Calculations on interstitial H in BN (F-43m) (in its lowest form at each charge) with DFT (r2SCAN) (remark: not checked against measurements) yield a relaxation volume (charge +1, Fermi level at the valence band top) of 4.3 Å³, a relaxation volume (charge +1, Fermi level at the conduction band bottom) of 4.8 Å³, a slope of the formation energy with tensile biaxial strain in the (001) plane (charge +1, Fermi level at the valence band top, minimum over orientations) of -178 meV/%, a slope of the formation energy with tensile biaxial strain in the (001) plane (charge +1, Fermi level at the valence band top, maximum over orientations) of -134 meV/%, a slope of the formation energy with tensile strain under uniaxial stress along [110] (charge +1, Fermi level at the valence band top, minimum over orientations) of -155 meV/% and a slope of the formation energy with tensile strain under uniaxial stress along [110] (charge +1, Fermi level at the valence band top, maximum over orientations) of -24 meV/%.
With optB88-vdW//rev-vdW-DF2, we obtain for the reaction Mo(PhEt)* + O* → Mo* + cyclo[C(CH2CH3)(O)CHCHCHCHCH]* on Mo(110) (PhEt: ethylbenzene) (remark: this method puts whole depositions too far uphill) a reaction energy (each species adsorbed separately) of 1.81 eV.
Calculations on an O atom (bonded to 2 In and 1 Ga; 3.08 Å from the defect) at interstitial H (charge +1; as a hydroxyl; nearest metals Ga at 2.3 Å, Ga at 2.4 Å, In at 2.6 Å, Ga at 3.0 Å and Ga at 3.0 Å) in amorphous InGaZnO4 (cooled at 3 K/ps) with DFT (r2SCAN) (remark: not checked against measurements; a learned potential made the glass; without the cell's charged background, about 0.2 eV higher per unit of positive charge; with the core hole its sign may differ) yield an initial-state O 1s binding-energy shift (relative to its element's mean in the defect-free film) of -0.11 eV and an initial-state O 1s binding-energy shift (relative to the same atom without the defect) of 0.46 eV.
Calculations on a substitutional La impurity at the Zr site in hafnium zirconate (Pc) (polar orthorhombic phase, Hf and Zr in alternate (001) planes, charge 0, spin 1/2, about C1 symmetry, nucleus: Hf with 7 O at 2.01 to 2.34 Å, 2.08 Å from the atom with the most spin) with PBEsol on HSE06 geometries (remark: a lower, rearranged state exists) yield a net spin on the atom (in its Voronoi cell) of -0.007 electrons.
With CCSD(T)//PBE0-D3(BJ), we obtain for the gas-phase reaction Hf(NH2)4 → Hf(NH2)3 + NH2 (remark: not checked against measurements) a bond dissociation enthalpy at 298 K of 439.9 kJ/mol.
Calculations on antipolar orthorhombic (Pbca) Hf0.5Zr0.5O2 with Gd on 12.5% of the cation sites, Ti on 6.25% of the cation sites and compensating vacancies on 3.12% of the O sites (stress-free, one quasi-random Hf13Zr13Gd4Ti2O62 cell) with DFT (LDA) (remark: not checked against measurements; 4f levels left out) yield a computed band gap (counting any defect levels) of 2.77 eV.
Calculations on hexagonal Laves phase TaCr₂ (DFT-r2SCAN optimised crystal structure) with LAK + Boltzmann transport with a constant mean free path (remark: the same calculation in r2SCAN missed its lab check; the mean Hall coefficient's sign depends on the scattering that is assumed) yield an ordinary weak-field Hall coefficient at 295 K (negative if electron-like) (field along a) of -0.357 ×10⁻¹⁰ m³/C, an ordinary weak-field Hall coefficient at 295 K (negative if electron-like) (field along c) of 0.077 ×10⁻¹⁰ m³/C and an ordinary weak-field Hall coefficient at 295 K (negative if electron-like) (averaged over directions) of -0.213 ×10⁻¹⁰ m³/C.
With ωB97X-D3(BJ), we obtain for gaseous Te(NMe2)2⁻ (doublet, anion of: bis(dimethylamido)tellurium) a Te-N distance (center to ligand) of 2.206 Å and a N-Te-N angle of 155 degrees.